Computed values

Task: estimate the r²SCAN result for corundum-type V2O3 (R-3c) (spins alternating (10-10) planes) (remark: doubtful: it includes the strain energy of another functional's geometry).
Answer: relative energy vs. FM start -86.32 meV per V atom

Task: estimate the revPBE result for tetragonal VLiF4 (#88) (collinear AFM, moments changing sign from one (001) plane to the next) (remark: doubtful: it includes the strain energy of another functional's geometry).
Answer: relative energy vs. FM start 22.66 meV per V atom

Q: What does vdW-DF-cx give for monoclinic V3Se4 (#12) (without spin polarization) (remark: doubtful: it includes the strain energy of another functional's geometry)?
A: The relative energy vs. FM start is 94.71 meV per V atom.

Task: estimate the LDA result for hexagonal VBiS4 (#187) (without spin polarization) (remark: doubtful: it includes the strain energy of another functional's geometry).
Answer: relative energy vs. FM start -57.49 meV per V atom

Q: What does r2SCAN+rVV10 give for orthorhombic NbVO4 (#51) (without spin polarization) (remark: doubtful: it includes the strain energy of another functional's geometry)?
A: The relative energy vs. FM start is 528.0 meV per V atom.

Q: What does LDA give for trigonal SnVS4 (#156) (without spin polarization)?
A: The relative energy vs. FM start is 72.20 meV per V atom.

Q: What does GGA-PBE give for tetragonal VLaLiO4 (#129) (without spin polarization)?
A: The relative energy vs. FM start is 57.83 meV per V atom.

Task: estimate the GGA-PBEsol result for CrVO4-type PVO4 (without spin polarization).
Answer: relative energy vs. FM start 391.7 meV per V atom

Q: What does LDA give for hexagonal SbVS4 (#187) (collinear AFM, moments changing sign from one (0001) plane to the next) (remark: doubtful: it includes the strain energy of another functional's geometry)?
A: The relative energy vs. FM start is 0.73 meV per V atom.

Task: estimate the LDA result for orthorhombic VZr2HfN4 (#25) (without spin polarization) (remark: doubtful: it includes the strain energy of another functional's geometry).
Answer: relative energy vs. FM start -44.85 meV per V atom

Task: estimate the LDA result for rutile vanadium(IV) oxide (collinear AFM, moments changing sign from one (001) plane to the next) (remark: doubtful: it includes the strain energy of another functional's geometry).
Answer: relative energy vs. FM start 21.05 meV per V atom

Task: estimate the WC result for hexagonal VSSe (#187) (without spin polarization) (remark: doubtful: it includes the strain energy of another functional's geometry).
Answer: relative energy vs. FM start 31.91 meV per V atom